First-principles data

compound & system & method & remark & result \\
\hline
aqueous cleavage of the Si-N bond of Si(NHSiH3)3-NH2 (a cluster model of silicon nitride) by NH2OH (by its O) & associative pathway, 3 additional explicit waters, etchant concentration 1 mol/L & ωB97M-V/C-PCM//B3LYP-D4 & this method missed its lab check; the change with temperature is unreliable; ωB97M-V's Si-N barriers are far below those from measured etch rates & log10 of the Eyring rate constant per bond (s⁻¹) at 80 °C and 1 M etchant -1.7 \\
F⁻ attack on a GeF$_{3}$-SnH$_{3}$ cluster representing GeSn with Ge–Sn bond rupture in aqueous medium & associative pathway, 3 additional explicit waters, etchant concentration 1 mol/L & LC-ωPBE-D3(BJ)/SMD//B3LYP-D4 & this method missed its lab check; the change with temperature is unreliable & log10 of the Eyring rate constant per bond (s⁻¹) at 80 °C and 1 M etchant -8.2 \\
the aqueous cleavage of the Si-O bond of Si(OH)3-OSiH3 (a cluster model of SiO2) by H2PO4⁻ & 3 further explicit waters, etchant at 1 mol/L, associative path & r²SCAN-D4/SMD//B3LYP-D4 & this method missed its lab check; the change with temperature is unreliable & log10 of the Eyring rate constant per bond (s⁻¹) at 80 °C and 1 M etchant 2.5; log10 of the Eyring rate constant per bond (s⁻¹) at 160 °C and 1 M etchant 2.7 \\
wet-etch step in which HF in water breaks the Ge-Te bond of the GeTe cluster model GeH$_{2}$(OH)-TeGeH$_{3}$ & associative pathway, 3 additional explicit waters, etchant concentration 1 mol/L & PBE0-D3(BJ)/SMD//B3LYP-D4 & this method missed its lab check; the change with temperature is unreliable & log10 of the Eyring rate constant per bond (s⁻¹) at 80 °C and 1 M etchant 1.5 \\